{"compound": "ZrS2 on WTeS", "method": "r²SCAN+rVV10 with HSE06 band edges", "remark": "this method failed a lab check: barrier for holes", "hole barrier from the lower sheet into the upper [eV]": 0.935}
{"compound": "WS2 on Mo0.75W0.25Se2", "method": "r²SCAN+rVV10 with HSE06 band edges", "remark": "this method failed a lab check: barrier for holes", "hole barrier from the lower sheet into the upper [eV]": 0.311}
{"compound": "PtTeS on WS2", "method": "r²SCAN+rVV10 with HSE06 band edges", "remark": "this method failed a lab check: barrier for holes", "hole barrier from the lower sheet into the upper [eV]": 0.600}
{"compound": "ZrSeS/MoxW1−xS2 (x = 0.25) van der Waals heterostructure", "method": "r²SCAN+rVV10 with HSE06 band edges", "remark": "this method failed a lab check: barrier for holes", "hole barrier from the lower sheet into the upper [eV]": 0.249}
{"compound": "ZrSe2/PdS2 van der Waals heterostructure", "method": "r²SCAN+rVV10 with HSE06 band edges", "remark": "this method failed a lab check: barrier for holes", "hole barrier from the lower sheet into the upper [eV]": -0.264}
{"compound": "CdI2/BiOI van der Waals heterostructure", "method": "r²SCAN+rVV10 with HSE06 band edges", "remark": "this method failed a lab check: barrier for holes", "hole barrier from the lower sheet into the upper [eV]": -0.114}
{"compound": "MoTeS/ZrSe2 van der Waals heterostructure", "method": "r²SCAN+rVV10 with HSE06 band edges", "remark": "this method failed a lab check: barrier for holes", "hole barrier from the lower sheet into the upper [eV]": 0.241}
{"compound": "MoO3/PdSe2 van der Waals heterostructure", "method": "r²SCAN+rVV10 with HSE06 band edges", "remark": "unreliable, as it has next to no gap; this method failed a lab check: barrier for holes", "hole barrier from the lower sheet into the upper [eV]": 2.26}
{"compound": "ZrNBr/HgI2 van der Waals heterostructure", "method": "r²SCAN+rVV10 with HSE06 band edges", "remark": "this method failed a lab check: barrier for holes", "hole barrier from the lower sheet into the upper [eV]": 0.531}
{"compound": "HfS2/WSeS van der Waals heterostructure", "method": "r²SCAN+rVV10 with HSE06 band edges", "remark": "this method failed a lab check: barrier for holes", "hole barrier from the lower sheet into the upper [eV]": 0.966}
{"compound": "PtO2 on CdI2", "method": "r²SCAN+rVV10 with HSE06 band edges", "remark": "this method failed a lab check: barrier for holes", "hole barrier from the lower sheet into the upper [eV]": 1.48}
{"compound": "In2Se3-oct/MoO3 van der Waals heterostructure", "method": "r²SCAN+rVV10 with HSE06 band edges", "remark": "unreliable, as it has next to no gap; this method failed a lab check: barrier for holes", "hole barrier from the lower sheet into the upper [eV]": -2.54}
{"compound": "GaGeTe on SbI3", "method": "r²SCAN+rVV10 with HSE06 band edges", "remark": "this method failed a lab check: barrier for holes", "hole barrier from the lower sheet into the upper [eV]": -1.12}
{"compound": "PtTeS/PdS2 van der Waals heterostructure", "method": "r²SCAN+rVV10 with HSE06 band edges", "remark": "this method failed a lab check: barrier for holes", "hole barrier from the lower sheet into the upper [eV]": 0.0760}
{"compound": "PtSeTe on MoSSe", "method": "r²SCAN+rVV10 with HSE06 band edges", "remark": "this method failed a lab check: barrier for holes", "hole barrier from the lower sheet into the upper [eV]": -0.711}
{"compound": "ZrS2/WSSe van der Waals heterostructure", "method": "r²SCAN+rVV10 with HSE06 band edges", "remark": "this method failed a lab check: barrier for holes", "hole barrier from the lower sheet into the upper [eV]": 1.71}